Relaxed structures from a DFT study of Fe on In's site at the In core of the 30° Shockley partial in InP (F-43m)

They can include metastable forms and reference structures, such as a clean host or a free molecule. Learned potentials proposed many of the starting structures, and made any amorphous part.

The defect in the dipole's cell (FeIn287P288, charge +1, net moment 4 μB), relaxed in r2SCAN:
576
Lattice="22.3452 -20.4671 0.9988 21.172 20.4671 -0.9253 0 0 16.707" pbc="T T T"
P 13.006 9.788 -0.404
In 27.548 7.224 -0.252
P 27.514 9.778 -0.256
In 15.433 10.631 -0.276
In 29.912 10.637 -0.341
P 15.463 13.196 -0.255
P 17.895 6.39 -0.225
P 25.145 6.374 -0.19
In 20.313 7.229 -0.189
P 20.284 9.784 -0.209
In 22.697 10.629 -0.204
P 22.698 13.186 -0.168
In 17.888 14.045 -0.177
In 25.104 14.035 -0.202
P 22.815 2.968 -0.101
In 25.218 3.82 -0.126
P 17.956 16.605 -0.085
P 25.129 16.591 -0.121
In 20.383 17.469 -0.064
In 15.861 0.442 0.037
In 22.956 0.415 0.038
P 13.524 -0.48 0.14
In 20.708 -2.982 0.175
In 28.015 -2.975 0.25
In 13.55 -3.035 0.292
P 30.529 -7.23 0.395
P 32.968 -3.741 0.38
In 11.178 -6.567 0.481
In 32.944 -6.325 0.49
P 11.228 -4.052 0.491
P 8.74 -7.289 0.618
In 6.346 -3.008 0.734
In 35.407 -2.93 0.811
P 6.39 -0.444 0.868
In 4.056 0.468 0.987
P 42.939 -0.438 1.097
P 35.55 -0.371 1.171
In 40.544 0.426 1.165
P 4.406 3.002 1.24
In 6.859 3.831 1.302
P 6.921 6.388 1.42
In 35.942 3.91 1.48
P 35.972 6.451 1.541
P 9.975 -0.638 1.628
In 9.36 7.202 1.618
Fe 33.548 0.703 1.667
P 11.893 2.92 1.717
P 33.573 3.013 1.709
In 31.154 7.278 1.706
P 31.136 9.823 1.732
In 11.795 10.666 1.666
In 14.303 3.825 1.846
P 14.245 6.383 1.765
P 28.764 6.396 1.833
P 16.653 9.789 1.823
In 26.31 10.628 1.838
In 28.812 3.843 1.879
P 21.524 6.378 1.907
In 16.669 7.23 1.853
In 23.934 7.225 1.896
P 23.903 9.781 1.882
In 19.074 10.633 1.878
P 19.091 13.192 1.912
P 26.305 13.183 1.872
In 21.507 14.044 1.93
P 19.185 2.977 1.958
P 26.427 2.968 1.968
In 21.597 3.824 1.975
P 21.564 16.602 2.018
In 23.976 17.467 1.994
P 24.2 -0.439 2.124
P 31.545 -0.357 2.149
In 12.244 0.409 2.142
In 19.352 0.428 2.139
In 26.602 0.415 2.092
In 21.941 -16.615 2.24
P 16.951 -0.426 2.187
P 19.532 -17.481 2.284
P 22.009 -14.057 2.329
In 24.426 -13.206 2.337
In 22.001 -6.389 2.34
P 21.938 -3.833 2.267
In 17.105 -2.979 2.299
In 24.352 -2.991 2.277
In 17.21 -13.186 2.384
P 17.205 -10.634 2.419
P 24.451 -10.645 2.37
In 19.615 -9.789 2.371
In 26.872 -9.799 2.418
P 19.588 -7.234 2.356
P 26.871 -7.235 2.389
In 14.755 -6.403 2.444
P 14.711 -3.847 2.407
P 29.27 -3.813 2.368
In 31.691 -2.917 2.42
In 29.295 -6.381 2.464
In 9.963 -3.103 2.474
P 31.727 -10.688 2.564
In 12.377 -9.817 2.561
P 12.359 -7.268 2.605
P 34.16 -7.223 2.602
In 7.534 -6.438 2.713
In 36.591 -6.394 2.815
P 7.56 -3.887 2.772
In 7.822 0.428 2.799
P 36.64 -3.824 2.894
In 39.086 -2.993 2.999
P 2.967 -0.44 3.095
P 39.259 -0.432 3.21
In 0.579 0.436 3.15
In 36.864 0.46 3.235
P 8.135 2.928 3.374
P 37.102 3.003 3.546
In 10.594 3.723 3.745
P 10.585 6.307 3.729
In 34.776 7.268 3.65
In 32.351 3.927 3.752
P 32.36 6.462 3.787
In 13.002 7.211 3.836
P 13.006 9.785 3.774
In 29.926 10.656 3.828
In 27.55 7.242 3.921
P 27.524 9.795 3.919
In 15.429 10.641 3.899
P 15.45 13.209 3.917
P 15.528 2.97 3.972
P 30.002 3 3.982
In 17.955 3.818 4.031
In 25.214 3.827 4.045
P 17.888 6.376 3.953
P 25.15 6.381 3.984
In 20.307 7.223 3.99
P 20.286 9.782 3.968
In 22.7 10.633 3.974
P 22.715 13.193 4.007
In 17.878 14.046 3.997
In 25.124 14.051 3.974
In 30.145 0.453 4.12
P 22.816 2.97 4.071
P 17.936 16.607 4.086
P 25.19 16.613 4.054
In 20.361 17.466 4.111
P 20.59 -0.437 4.212
P 27.78 -0.449 4.217
In 15.664 0.425 4.238
In 22.983 0.42 4.197
P 23.13 -17.475 4.327
In 25.552 -16.613 4.335
In 20.724 -2.988 4.349
In 18.338 -16.612 4.379
P 25.628 -14.056 4.43
In 20.803 -13.201 4.422
P 23.214 -7.238 4.436
In 18.38 -6.394 4.447
P 18.322 -3.84 4.38
P 25.578 -3.841 4.385
In 27.999 -2.998 4.427
P 13.224 -0.436 4.368
P 18.391 -14.054 4.464
In 28.053 -13.213 4.499
P 20.816 -10.643 4.458
P 28.089 -10.65 4.518
In 16.002 -9.799 4.519
In 23.232 -9.796 4.455
P 15.977 -7.248 4.515
In 25.634 -6.399 4.465
In 13.477 -2.986 4.473
P 13.601 -10.659 4.615
In 30.516 -9.806 4.632
P 30.527 -7.231 4.575
P 32.972 -3.759 4.565
In 11.115 -6.359 4.667
In 32.948 -6.347 4.669
P 11.059 -3.768 4.685
P 8.734 -7.259 4.792
In 6.434 -3.001 4.902
In 35.419 -3 4.994
P 6.734 -0.441 4.993
In 4.288 0.426 5.129
P 42.847 -0.439 5.267
In 40.454 0.435 5.323
P 35.717 -0.444 5.368
P 4.445 2.98 5.406
In 6.884 3.814 5.46
P 6.932 6.376 5.582
In 33.527 0.667 5.736
In 35.977 3.914 5.661
P 35.973 6.454 5.734
In 9.364 7.201 5.787
In 11.795 10.663 5.844
P 11.843 2.886 5.925
P 33.552 3.153 5.866
P 14.231 6.359 5.947
In 31.143 7.283 5.885
P 31.133 9.826 5.902
In 14.276 3.794 6.035
P 28.754 6.402 6.008
In 16.658 7.218 6.027
P 16.648 9.781 5.993
In 26.309 10.622 6.016
P 19.193 2.975 6.132
P 26.409 2.969 6.143
In 28.788 3.853 6.063
P 21.528 6.376 6.083
In 23.937 7.222 6.073
P 23.902 9.777 6.059
In 19.07 10.629 6.052
P 19.091 13.19 6.08
P 26.299 13.175 6.055
In 21.507 14.044 6.099
In 23.981 17.477 6.149
In 21.603 3.822 6.152
P 21.569 16.604 6.179
P 16.973 -0.436 6.284
P 24.161 -0.446 6.308
P 31.363 -0.442 6.255
In 19.368 0.425 6.274
In 26.548 0.418 6.282
In 21.924 -16.614 6.418
P 19.509 -17.479 6.46
P 21.998 -14.057 6.505
In 24.414 -13.201 6.515
P 24.444 -10.644 6.547
P 19.583 -7.235 6.541
In 21.996 -6.394 6.521
P 14.712 -3.857 6.532
P 21.93 -3.838 6.452
P 29.249 -3.83 6.55
In 17.104 -2.988 6.455
In 24.342 -2.997 6.458
In 17.21 -13.183 6.567
P 17.203 -10.632 6.606
In 19.613 -9.79 6.552
In 26.867 -9.804 6.598
P 26.862 -7.242 6.567
In 14.759 -6.411 6.601
In 29.285 -6.397 6.647
In 31.68 -2.989 6.614
In 12.107 0.402 6.564
P 31.728 -10.69 6.738
In 12.376 -9.824 6.695
P 12.361 -7.277 6.693
P 34.161 -7.227 6.786
In 7.528 -6.453 6.902
In 9.928 -3.103 6.914
In 36.591 -6.397 7.004
P 7.529 -3.906 6.993
P 36.635 -3.829 7.1
In 39.083 -3.001 7.184
P 2.988 -0.427 7.177
In 7.681 0.444 7.226
In 0.589 0.436 7.255
P 39.268 -0.441 7.413
In 36.889 0.461 7.541
P 8.091 2.963 7.577
P 9.933 -0.63 7.739
P 37.091 3.01 7.745
In 34.765 7.293 7.84
In 10.562 3.742 7.941
P 10.575 6.32 7.908
In 32.331 3.935 7.993
P 32.352 6.474 7.962
In 12.997 7.213 8.013
P 13.006 9.786 7.952
In 29.912 10.635 8.006
P 15.559 2.975 8.146
P 29.983 3.002 8.15
P 17.896 6.389 8.128
In 27.546 7.226 8.11
P 20.284 9.784 8.144
P 27.514 9.778 8.099
In 15.433 10.633 8.074
P 15.463 13.198 8.092
In 17.972 3.837 8.203
In 25.214 3.818 8.236
P 25.144 6.373 8.165
In 20.315 7.228 8.166
In 22.698 10.628 8.151
P 22.698 13.185 8.185
In 17.889 14.042 8.171
In 25.104 14.035 8.152
P 25.128 16.59 8.232
In 30.117 0.461 8.31
P 22.812 2.966 8.254
P 17.959 16.602 8.257
In 20.384 17.47 8.283
P 20.544 -0.432 8.399
P 27.751 -0.449 8.374
In 15.865 0.442 8.392
In 22.949 0.413 8.388
P 23.135 -17.477 8.49
In 25.559 -16.617 8.492
In 20.706 -2.984 8.527
P 13.526 -0.48 8.494
In 18.33 -16.613 8.565
P 18.39 -14.056 8.644
P 25.63 -14.061 8.595
In 20.8 -13.204 8.603
P 20.817 -10.647 8.636
In 23.231 -9.801 8.635
P 23.213 -7.244 8.614
In 18.366 -6.387 8.627
In 25.63 -6.403 8.644
P 18.298 -3.831 8.559
P 25.571 -3.846 8.562
In 13.551 -3.035 8.646
In 27.987 -2.995 8.611
In 28.059 -13.228 8.666
P 28.09 -10.662 8.692
In 15.988 -9.789 8.7
P 15.957 -7.234 8.697
P 13.576 -10.622 8.795
In 30.516 -9.814 8.809
P 30.526 -7.239 8.754
In 11.178 -6.568 8.834
P 11.229 -4.053 8.845
P 32.977 -3.761 8.754
In 32.947 -6.346 8.85
P 8.74 -7.29 8.968
In 6.346 -3.009 9.087
In 35.419 -2.93 9.19
P 6.388 -0.445 9.219
In 4.053 0.466 9.335
P 42.936 -0.437 9.43
In 40.54 0.428 9.485
P 35.592 -0.387 9.578
P 4.406 3 9.592
In 6.859 3.83 9.655
P 6.921 6.386 9.773
In 35.922 3.896 9.862
P 35.971 6.443 9.905
P 9.974 -0.639 9.983
P 33.52 3.125 10.047
In 9.359 7.2 9.972
In 11.795 10.663 10.023
P 11.894 2.92 10.071
P 14.245 6.382 10.12
In 31.143 7.293 10.067
P 31.133 9.835 10.084
In 14.304 3.824 10.2
P 28.763 6.388 10.191
In 16.669 7.23 10.205
P 16.652 9.789 10.173
P 23.905 9.779 10.237
In 19.073 10.633 10.231
In 26.312 10.627 10.196
P 26.305 13.182 10.226
P 19.189 2.976 10.314
P 26.427 2.966 10.328
In 21.601 3.821 10.335
In 28.819 3.832 10.274
P 21.527 6.376 10.262
In 23.938 7.222 10.256
P 19.089 13.193 10.263
In 21.505 14.045 10.282
In 23.974 17.468 10.345
P 31.261 -0.458 10.382
P 21.562 16.604 10.369
P 16.957 -0.425 10.542
P 24.173 -0.446 10.483
In 12.245 0.408 10.496
In 19.36 0.427 10.498
In 26.565 0.414 10.465
P 19.522 -17.483 10.632
In 21.933 -16.62 10.59
P 21.929 -3.838 10.621
In 24.34 -2.997 10.635
P 22.003 -14.062 10.681
In 17.204 -13.187 10.744
In 24.421 -13.213 10.69
P 24.443 -10.654 10.724
In 19.612 -9.791 10.726
P 26.854 -7.253 10.743
P 19.584 -7.237 10.71
In 21.995 -6.393 10.695
P 29.229 -3.848 10.725
In 17.107 -2.979 10.654
In 33.504 0.662 10.703
P 17.203 -10.635 10.775
In 26.864 -9.813 10.772
In 14.755 -6.401 10.799
In 29.275 -6.407 10.822
P 14.713 -3.845 10.761
In 9.962 -3.104 10.827
In 31.644 -2.964 10.77
P 31.727 -10.691 10.919
In 12.377 -9.815 10.918
P 12.359 -7.266 10.959
P 34.164 -7.227 10.963
In 7.535 -6.442 11.066
P 7.559 -3.889 11.125
In 36.597 -6.403 11.172
In 7.819 0.427 11.152
P 36.658 -3.841 11.255
In 39.105 -3.009 11.354
P 2.963 -0.439 11.442
In 0.574 0.436 11.493
P 39.361 -0.458 11.562
In 36.975 0.382 11.651
P 8.134 2.926 11.728
P 37.099 2.961 11.904
In 34.777 7.274 12.013
In 10.592 3.722 12.098
P 10.584 6.306 12.083
P 13.006 9.784 12.13
In 32.383 3.987 12.173
P 32.35 6.513 12.152
In 13.001 7.21 12.19
In 29.928 10.654 12.189
P 15.529 2.97 12.326
P 30.043 2.965 12.338
P 17.888 6.377 12.306
P 25.156 6.377 12.342
In 20.308 7.224 12.343
In 27.559 7.235 12.285
P 20.285 9.783 12.321
P 27.527 9.79 12.275
In 15.43 10.635 12.253
In 22.7 10.634 12.327
P 15.454 13.2 12.273
In 25.123 14.052 12.328
P 22.824 2.969 12.432
In 17.955 3.819 12.385
In 25.226 3.821 12.414
P 22.713 13.195 12.361
In 17.88 14.04 12.354
P 17.943 16.599 12.448
P 25.187 16.614 12.407
In 30.129 0.389 12.52
In 20.364 17.463 12.467
P 27.744 -0.455 12.582
P 20.599 -0.434 12.576
In 15.666 0.426 12.592
In 22.996 0.419 12.574
P 23.127 -17.475 12.676
In 18.319 -16.623 12.732
In 25.549 -16.614 12.686
P 18.323 -3.837 12.736
P 25.565 -3.849 12.741
In 20.726 -2.987 12.707
P 13.225 -0.435 12.721
P 18.391 -14.063 12.817
P 25.627 -14.058 12.783
In 20.8 -13.207 12.776
P 20.814 -10.648 12.812
In 23.228 -9.801 12.809
P 23.208 -7.243 12.79
In 18.382 -6.391 12.802
In 25.627 -6.405 12.82
In 13.478 -2.986 12.827
In 27.982 -3.001 12.789
In 28.053 -13.213 12.853
P 28.09 -10.65 12.872
In 16.005 -9.794 12.875
P 15.979 -7.244 12.87
P 30.533 -7.229 12.927
P 32.989 -3.735 12.907
P 13.605 -10.652 12.971
In 30.518 -9.803 12.986
In 11.115 -6.358 13.021
In 32.951 -6.321 13.019
P 11.059 -3.767 13.038
P 8.735 -7.26 13.148
In 6.432 -3.002 13.255
P 6.728 -0.441 13.346
In 35.458 -2.976 13.354
In 4.281 0.426 13.482
In 33.605 0.649 13.51
P 42.879 -0.444 13.628
In 40.494 0.432 13.695
P 35.855 -0.475 13.788
P 4.442 2.98 13.758
In 6.882 3.814 13.813
P 6.932 6.377 13.937
In 35.961 3.899 14.015
P 35.985 6.446 14.084
In 9.364 7.202 14.14
P 33.577 3.103 14.225
In 11.793 10.671 14.196
P 11.842 2.885 14.278
P 14.231 6.359 14.301
In 31.147 7.287 14.264
P 16.648 9.78 14.349
P 31.134 9.831 14.268
In 14.274 3.794 14.388
In 28.834 3.826 14.413
P 21.528 6.377 14.436
P 28.765 6.385 14.367
In 16.657 7.218 14.381
In 23.938 7.222 14.426
P 23.902 9.778 14.412
In 19.07 10.628 14.407
In 26.309 10.623 14.369
P 19.091 13.189 14.439
P 26.298 13.176 14.408
P 19.193 2.977 14.486
P 26.438 2.967 14.507
In 21.604 3.823 14.506
In 21.507 14.045 14.454
P 21.569 16.604 14.538
In 23.98 17.478 14.505
P 16.974 -0.435 14.639
P 31.495 -0.378 14.591
In 19.369 0.427 14.631
P 24.195 -0.438 14.686
In 26.597 0.416 14.681
P 19.513 -17.479 14.81
In 21.924 -16.614 14.77
P 21.935 -3.834 14.809
In 17.105 -2.986 14.81
In 24.348 -2.991 14.817
P 22.002 -14.057 14.859
In 17.214 -13.182 14.918
In 24.417 -13.199 14.868
P 24.447 -10.641 14.9
In 19.617 -9.787 14.907
P 19.587 -7.232 14.895
P 26.868 -7.237 14.919
In 22 -6.389 14.877
P 14.713 -3.855 14.887
P 29.264 -3.818 14.894
In 31.684 -2.911 14.933
In 12.105 0.402 14.917
P 17.208 -10.63 14.959
In 12.376 -9.82 15.049
In 26.87 -9.799 14.951
P 12.361 -7.273 15.047
In 14.76 -6.409 14.955
In 29.291 -6.382 14.994
P 31.728 -10.689 15.092
P 34.158 -7.219 15.137
In 7.528 -6.454 15.257
P 7.528 -3.907 15.347
In 9.927 -3.102 15.267
In 36.593 -6.407 15.362
P 36.649 -3.847 15.458
In 39.089 -2.998 15.543
P 2.992 -0.427 15.538
In 0.594 0.436 15.625
In 7.678 0.444 15.579
P 39.328 -0.447 15.79
In 36.948 0.448 15.9
P 8.09 2.963 15.93
P 9.931 -0.629 16.092
P 37.113 3.003 16.092
In 34.767 7.296 16.177
In 10.561 3.742 16.294
In 32.402 3.891 16.34
P 10.575 6.321 16.261
P 32.371 6.444 16.325
In 12.997 7.214 16.366
P 15.557 2.976 16.498
P 30.033 2.995 16.514
In 17.969 3.838 16.555
In 30.309 0.455 16.701
P 23.135 -17.475 16.844
In 25.56 -16.615 16.846
P 20.549 -0.429 16.755
P 27.887 -0.421 16.757
In 18.341 -16.612 16.919
P 25.631 -14.058 16.949
P 18.301 -3.829 16.914
P 25.595 -3.83 16.916
P 18.4 -14.054 16.995
In 20.808 -13.199 16.956
In 28.06 -13.223 17.02
P 28.092 -10.657 17.046
P 20.824 -10.642 16.99
In 23.238 -9.792 16.988
P 23.224 -7.234 16.967
In 18.368 -6.385 16.98
In 25.643 -6.389 16.996
P 13.579 -10.62 17.146
In 15.99 -9.788 17.051
P 15.959 -7.233 17.05
In 30.517 -9.806 17.161
